{"formula": "rearranged form of bare monoclinic HfO2(001), then modified (O replaced by S: 0.9 per nm²)", "case": "recoil ejection of Hf from the surface, kick along the outward normal to the Hf atom, which has 5 Hf-O and 1 Hf-S bonds to the surface and lies 0.88 Å below the highest atom, 1.06 nm² cell at 0 K, one trajectory after a recoil of 15.38 eV, the departing fragment being the kicked atoms with any ligands that hung on them, less any that have broken away", "xc": "r2SCAN molecular dynamics", "remark": "may be off, as the trajectory didn't conserve energy well", "magnetic moment within the departing fragment's atomic spheres at 14.25 fs [μB]": 0.00, "magnetic moment within the departing fragment's atomic spheres at 26.31 fs [μB]": 0.00, "magnetic moment within the departing fragment's atomic spheres at 42.06 fs [μB]": 0.00, "magnetic moment within the departing fragment's atomic spheres at 59.28 fs [μB]": 0.00, "magnetic moment within the departing fragment's atomic spheres at 74.28 fs [μB]": 0.00, "magnetic moment within the departing fragment's atomic spheres at 100.18 fs [μB]": 0.00}